Simulation summary

PBEsol run on wurtzite InN (space group P63mc), (11-20) surface, 7.2 Å film finished: ionization energy = 5.4 eV
PBE run on CoCu3Sn4(10-10) surface (space group P-3m1), 7.0-Å-thick slab finished: density of states within about 0.2 eV of the Fermi level = 0.700 states/eV per atom
BLYP run on Ir2Co3(001) surface (space group Immm), 6.5-Å-thick slab finished: density of states within about 0.2 eV of the Fermi level = 1.648 states/eV per atom, spin polarisation near the Fermi level = -18.35 %, largest spin moment on one atom = 1.702 μB
LAK run on In4GaP3As2 (space group R3m), (11-20) surface, 8.3 Å film finished: computed smallest direct gap = 1.738 eV
PBE run on La3Ga(111) surface (space group Pm-3m), 8.6-Å-thick slab finished: computed band gap = 0.0 eV; vs experiment: bulk La3Ga (Cu3Au type, Pm-3m): band gap = 0 eV (a metal, no gap)
PBEsol run on WSe2, Br substituting for Se in a sheet, 1 in 24 (remark: doubtful) finished: substitution energy = 1.5 eV
PBE0@PBE run on cubic BAs (space group F-43m), (110) surface, 13.5 Å film finished: computed band gap = 1.7 eV; vs experiment: BAs (cubic, F-43m): band gap = 2.1 eV (single crystal, (110) face, approximate, interior of cleaved surface, p-type, possible tip-induced band bending, scanning tunnelling spectroscopy)
PW91 run on In3Ga3PAs5 (space group P3m1), neutral native As interstitial (As(i)), 36-atom cell, chemical potentials of the pure elements (remark: doubtful: it includes the strain energy of another functional's geometry) finished: formation energy = 2.8 eV
HSE06 run on Mg3ZnCd4S8 (space group Pm) (remark: doubtful: it includes the strain energy of another functional's geometry) finished: energy of mixing from Mg3Zn5S8 and Mg3Cd5S8 in the Pm structure = 7.241 meV/atom
r2SCAN+D3(BJ)-ATM run on InGaSb2(010) surface (space group Cm), 5.7-Å-thick slab (remark: doubtful: it includes the strain energy of another functional's geometry) finished: surface energy = 0.3 J/m²
PET-OMat-S (machine-learned potential) run on Rh3Al (space group P63/mmc), neutral Rh monovacancy (VRh), in the rhodium-rich limit, using a cell of 24 atoms finished: formation energy = 1.5 eV
PBE+D3 run on Li2Si (space group R-3m), Zn substituting for Li (11-fold site), 1 in 16 finished: density of states within about 0.4 eV of the Fermi level = 0.186 states/eV per atom
PBE run on zinc-blende TiC(110) surface (space group F-43m), 8.3-Å-thick slab (remark: doubtful: it includes the strain energy of another functional's geometry) finished: surface energy = 1.9 J/m²; vs experiment: TiC (Fm-3m): mean surface energy = 1.19 J/m² (face)
r2SCAN+D3(BJ) run on wolframite-type ScTaO4(010) surface, 11.3-Å-thick slab finished: surface energy = 1.2 J/m²
SCAN run on Ba6SiGeO10 (space group I-42m) (remark: doubtful: it includes the strain energy of another functional's geometry) finished: energy of mixing from Ba3GeO5 and Ba3SiO5 in the I4/mcm structure = 2.740 meV/atom
PW91 run on FeCo2, (0001) surface slab, approximately 12 Å thick, {111} in cubic notation, with iridium replacing the outermost cobalt finished: work function = 5.3 eV
HSE06@PBE run on InGaAlBN4 (space group Pm) finished: computed band gap = 2.6 eV
MACE-MPA-0 (machine-learned potential) run on YHfFe4 (space group F-43m), neutral Fe monovacancy (VFe), 24-atom cell, chemical potentials of the pure elements finished: formation energy = 2.0 eV
PBEsol run on BaHfNi4Al6 (space group P6/mmm), Co atom occupying a Ni lattice site (CoNi) (site 1 of 2), sublattice concentration 1/12 finished: substitution energy = 0.6 eV
HSE06@PBE run on PdPtCl4 (space group Pc), 2D sheet, 1 ML finished: computed smallest direct gap = 2.714 eV
PBEsol run on Zn2HfSnO6 (space group R3) finished: lattice constant a = 5.273 Å, lattice constant c = 14.18 Å
PBE+D3(BJ) run on In3GaTe2Se2 (space group P3m1), neutral In monovacancy (VIn) (site 1 of 3), 32-atom host supercell (remark: doubtful: the moment doesn't fit the electron count, so bands are partly filled on this k-mesh) finished: net spin moment of the cell = 0.555 μB, largest spin moment on one atom = 0.038 μB
rev-vdW-DF2 run on AlIn2Ga9N12 (space group Cm) (remark: doubtful: it includes the strain energy of another functional's geometry) finished: formation energy = -0.5 eV per atom
PBE run on ZrTi2N3(110) surface (space group I4/mmm), 6.5-Å-thick slab finished: work function = 2.4 eV